Crystal & Symmetry & Method & Result \\
\hline
orthorhombic Fe3Ni3O8 & Imma, no. 74 & r2SCAN+U & net magnetic moment 0.0 μB per atom \\
Li2WTcO6 & R3 & r2SCAN+U & shear modulus 103 GPa; Young's modulus 253 GPa \\
orthorhombic Co3Mo2ScGe3 & Imm2, no. 44 & r2SCAN+rVV10 & formation energy -0.4 eV per atom \\
monoclinic Sn3Se5 & Pm, no. 6 & r2SCAN+rVV10 & volume 27 Å³ per atom \\
tetragonal NbRuBa2O6 & I41/amd, no. 141 & DFT (r2SCAN) & formation energy -2.7 eV per atom \\
rhombohedral AlGa4As5 & R3m, no. 160 & DFT (r2SCAN) & volume 23 Å³ per atom \\
hexagonal Ni2Y & P63/mmc, no. 194 & DFT (r2SCAN) & density 7.53 g/cm³; energy above competing phases 31 meV/atom; cohesive energy 4.82 eV/atom; states at Fermi level 0.68 per eV per atom \\
monoclinic In2FeSiSe6 & C2, no. 5 & r2SCAN+rVV10 & volume 26 Å³ per atom \\